monoclinic W3MoS8 in Cm, two-dimensional (2D) nanosheet, layer count 1 by PBE+D3(BJ) => energy of cleavage 0.55 J/m^2
rhombohedral SbI3, two-dimensional (2D) nanosheet, number of layers: 2 by SevenNet-0+D3(BJ) (machine-learned potential) => energy of cleavage 0.21 J/m^2
β-GaSe in P63/mmc, sheet, 1 layer by LDA => energy of cleavage 0.17 J/m^2
monoclinic AgF2 in P21/c, two-dimensional (2D) nanosheet, layer count 1 by PBE+D3(BJ) => energy of cleavage 0.53 J/m^2
trigonal HfTe2 in P-3m1, two-dimensional (2D) nanosheet, layer count 1 by LDA => energy of cleavage 0.36 J/m^2
GaSbSe2Te in R3m, sheet, 1 layer by PBE+D3(BJ) => energy of cleavage 0.41 J/m^2
orthorhombic Sb2Te3 in Pnma, two-dimensional (2D) nanosheet, number of layers: 3 by PBE+D3(BJ) => energy of cleavage 0.54 J/m^2
monoclinic GeP in C2/m, two-dimensional (2D) nanosheet, layer count 1 by PET-OMAD-S+D3(BJ) (machine-learned potential) => energy of cleavage 0.79 J/m^2
monoclinic Ta2PdSe6 in C2/m, two-dimensional (2D) nanosheet, layer count 1 by PBE+D3(BJ) => energy of cleavage 0.53 J/m^2
orthorhombic V2O2ClBr in Pmm2, two-dimensional (2D) nanosheet, number of layers: 2 by LDA+U (remark: doubtful: it includes the strain energy of another functional's geometry) => energy of cleavage 0.14 J/m^2
MgSn3O4 in Amm2, sheet, 2 layers by PBEsol+D3 => energy of cleavage 0.65 J/m^2
SnSSe in P21/m, sheet, 1 layer by PBE+D3(BJ) => energy of cleavage 0.33 J/m^2
graphite (C) in P63/mmc, sheet, 4 layers by r2SCAN+rVV10 => energy of cleavage 0.42 J/m^2
hexagonal NbO2 in P63/mmc, two-dimensional (2D) nanosheet, layer count 1 by LDA => energy of cleavage 0.12 J/m^2
ZrSnS4 in P2/m, sheet, 2 layers by PBE+D3(BJ) => energy of cleavage 0.37 J/m^2
rhombohedral BiSbSe3 in R3m, two-dimensional (2D) nanosheet, number of layers: 2 by PET-OMAD-S+D3(BJ) (machine-learned potential) => energy of cleavage 0.68 J/m^2
rhombohedral GaS in R-3m, two-dimensional (2D) nanosheet, number of layers: 3 by PBE+D3(BJ) => energy of cleavage 0.29 J/m^2
HfSeTe in P2/m, sheet, 1 layer by PBE+D3(BJ) => energy of cleavage 0.46 J/m^2
tetragonal SiV2MoO10 in P-4, two-dimensional (2D) nanosheet, number of layers: 2 by PET-MAD-S 1.6+D3(BJ) (machine-learned potential) => energy of cleavage 0.60 J/m^2
BiSbSeTe2 in P2/m, sheet, 2 layers by r2SCAN+D3(BJ) => energy of cleavage 0.31 J/m^2
monoclinic NaLiNb2Br12 in Pc, two-dimensional (2D) nanosheet, number of layers: 2 by r2SCAN+rVV10 => energy of cleavage 0.27 J/m^2
monoclinic Mo4Se5S3 in Cm, two-dimensional (2D) nanosheet, layer count 1 by PBE+D3(BJ) => energy of cleavage 0.53 J/m^2
rhombohedral GeBi2Te4 in R-3m, two-dimensional (2D) nanosheet, layer count 1 by rev-vdW-DF2 => energy of cleavage 0.33 J/m^2
2H-WTe2 in P63/mmc, two-dimensional (2D) nanosheet, number of layers: 4 by rev-vdW-DF2 => energy of cleavage 0.38 J/m^2
monoclinic Sb4Se3Te3 in P2/m, two-dimensional (2D) nanosheet, number of layers: 2 by r2SCAN+rVV10 => energy of cleavage 0.31 J/m^2
monoclinic WMoSe4 in C2/m, two-dimensional (2D) nanosheet, number of layers: 3 by PBE+D3(BJ) => energy of cleavage 0.60 J/m^2
orthorhombic PbSnO2 in Pmma, two-dimensional (2D) nanosheet, number of layers: 2 by r2SCAN+rVV10 => energy of cleavage 0.42 J/m^2
rhombohedral Sb2SeTe2 in R3m, two-dimensional (2D) nanosheet, number of layers: 3 by PBE+D3(BJ) => energy of cleavage 0.52 J/m^2
orthorhombic AgNO2 in Imm2, two-dimensional (2D) nanosheet, number of layers: 2 by r2SCAN+D3(BJ) => energy of cleavage 0.56 J/m^2
4H-SnS2, two-dimensional (2D) nanosheet, number of layers: 3 by PBE+D3(BJ) => energy of cleavage 0.33 J/m^2
monoclinic InGaSe2 in Pm, two-dimensional (2D) nanosheet, layer count 1 by PBE+D3(BJ) => energy of cleavage 0.30 J/m^2
monoclinic NbMoSe4 in Cm, two-dimensional (2D) nanosheet, layer count 1 by vdW-DF-cx => energy of cleavage 0.46 J/m^2